Crystal & Symmetry & Case & measured & Theory & Remark & Result \\
\hline
TiTaGe2(010) & Amm2 & film 7.5 angstroms in thickness & - & PBEsol & - & surface energy σ 1.8 J/m2 \\
ordered W0.5Mo0.5S1.5Te0.5 & P3m1 & neutral S_i, 36-atom supercell, referenced to the pure elements & - & PBE+D3(BJ) & doubtful: the cells may differ in a second way, such as a distortion that only some of them made, so their differences needn't come from the stated change & E_f 1.9 eV \\
CuPt-type In0.5Ga0.5P(11-20) & - & film 4.1 angstroms in thickness & - & LDA & - & electron affinity (EA) 3.9 eV \\
GaAl2P3(100) & Imm2 & film 7.7 angstroms in thickness & - & HSE06@PBE & - & theoretical lowest direct bandgap 2.378 eV \\
GaBP2 & R3m & neutral P vacancy (next to 3 B and 1 Ga), under +1% of biaxial strain in the (0001) plane ({111} on the underlying cubic axes), 28-atom cell, from the pure elements & - & SevenNet-0 (machine-learned potential) & - & E_f 2.2 eV \\
hexagonal close-packed Zn & - & Cd_Zn, 1 out of 36 & - & r²SCAN & - & cell length a 2.718 angstrom; cell parameter along the c axis 4.470 angstrom; average distance from the dopant site to its 12 nearest neighbors 2.782 angstrom \\
RbAsO2 & Pbcm & - & - & PBE+D3(BJ) & - & enthalpy of formation -1.5 eV atom⁻¹ \\
1T-HfS2 & - & 2D form, 1-layer-thick film & - & LDA & - & enthalpy of formation -1.6 eV atom⁻¹ \\
1T-TaS2 & - & 2D form, 1-layer-thick film & - & r2SCAN+D3(BJ) & - & N(E) within ~0.2 eV of EF 0.509 states/eV per atom \\
YScInN3 & P3m1 & (11-20) surface, 10.0 Å film & - & PBE0 & - & theoretical lowest direct bandgap 2.600 eV \\
NbC(110) & F-43m & film 10.2 angstroms in thickness & NbC (Fm-3m): mean surface energy 2.35 J/m² & MACE-MPA-0 (machine-learned potential) & - & surface energy σ 1.8 J/m2 \\
ordered In0.4Al0.6As0.8Sb0.2 & Cm & - & - & PBE & - & speed of sound (longitudinal, polycrystalline) 4.665 km/s; transverse sound velocity vt of the polycrystalline aggregate 2.661 km/s; Debye temperature (elastic) 292.6 K \\
ordered Sn0.5Si0.5 & Imm2 & - & - & PBEsol & - & volume per atom 30 Å^3/atom \\
hexagonal ZnSe & - & - & band gap 2.83 eV (wurtzite, 300 K, direct) & HSE06@PBE & - & theoretical largest gap near EF 2.287 eV; theoretical HOMO-LUMO gap 2.287 eV \\
SnGe & P63mc & Al substituting for Sn, 1 in 18 & - & PBEsol & - & N(E) within ~0.4 eV of EF 0.114 states/eV per atom \\
MnP-type WP(001) & Pnma & film 12.5 angstroms in thickness & - & r2SCAN+rVV10 & - & N(E) within ~0.2 eV of EF 0.492 states/eV per atom \\